{"formula": "CoGeMg", "sg": "P4/nmm", "xc": "vdW-DF2", "B_0 [GPa]": 80}